{"formula": "Li2MgSi", "sg": "P-43m", "case": "zinc at the lithium position (ZnLi), 1a site at (0, 0, 0)", "xc": "r²SCAN with HSE06 band edges", "(+1/0) level relative to the valence band maximum [eV]": 0.48, "(+1/0) level's depth below the conduction band minimum [eV]": 0.02}
{"formula": "Ca2TiSnSi2O10", "sg": "P-1", "case": "F on O's site, site 2i at 0.27 0.39 0.6", "xc": "r²SCAN with HSE06 band edges", "remark": "further charges may be stable", "(+1/0) level relative to the valence band maximum [eV]": 3.90, "(+1/0) level's depth below the conduction band minimum [eV]": 1.14}
{"formula": "pyrite-type SnO2", "case": "hydrogen at an interstitial site (H_i)", "xc": "DFT-HSE06", "(+1/0) level relative to the valence band maximum [eV]": 2.57, "(+1/0) level's depth below the conduction band minimum [eV]": 0.00}
{"formula": "4H-SiC", "case": "complex formed by boron at the silicon position and sulfur at the carbon position (BSi–SC)", "xc": "DFT-HSE06", "(+1/0) level relative to the valence band maximum [eV]": 3.06, "(+1/0) level's depth below the conduction band minimum [eV]": 0.08}
{"formula": "CaY2S4", "sg": "Pnma", "case": "yttrium monovacancy (VY), Wyckoff position 4c at (0.39, 0.25, 0.92)", "xc": "r²SCAN with HSE06 band edges", "remark": "further charges may be stable", "(+3/+2) level relative to the valence band maximum [eV]": 0.16, "(+3/+2) level's depth below the conduction band minimum [eV]": 2.31, "(+2/+1) level relative to the valence band maximum [eV]": 0.34, "(+2/+1) level's depth below the conduction band minimum [eV]": 2.13, "(+1/-1) level relative to the valence band maximum [eV]": 0.96, "(+1/-1) level's depth below the conduction band minimum [eV]": 1.51}
{"formula": "smirnite (Bi2O2(TeO3))", "case": "antisite tellurium on the bismuth sublattice (TeBi), Wyckoff position 4c at (0.12, 0.25, 0)", "xc": "r²SCAN+rVV10 with HSE06 band edges", "remark": "further charges may be stable", "(+1/-1) level relative to the valence band maximum [eV]": 3.04, "(+1/-1) level's depth below the conduction band minimum [eV]": 0.10}
{"formula": "α′-Ga2S3", "sg": "Cc", "case": "native gallium interstitial (Ga_i)", "xc": "DD-RSH-CAM", "(-1/-3) level relative to the valence band maximum [eV]": 3.39, "(-1/-3) level's depth below the conduction band minimum [eV]": 0.13}
{"formula": "Ca6HfO8", "sg": "Fm-3m", "case": "N on O's site, site 24e at 0.22 0 0", "xc": "DFT-HSE06", "(+3/+2) level relative to the valence band maximum [eV]": 0.94, "(+3/+2) level's depth below the conduction band minimum [eV]": 4.91, "(+2/+1) level relative to the valence band maximum [eV]": 1.07, "(+2/+1) level's depth below the conduction band minimum [eV]": 4.77, "(+1/0) level relative to the valence band maximum [eV]": 1.42, "(+1/0) level's depth below the conduction band minimum [eV]": 4.43}